DFT results

Calculations on Ag substituting for Ni (8-fold site) in Ni3Sb2As2 in P21/c (1 in 12) with HSE06 hybrid DFT (remark: doubtful: it includes the strain energy of another functional's geometry) yield a substitution energy of 1.9 eV.
Calculations on Sc₆InN₇ in I4/mmm with r2SCAN meta-GGA yield a formation energy of -1.9 eV/atom.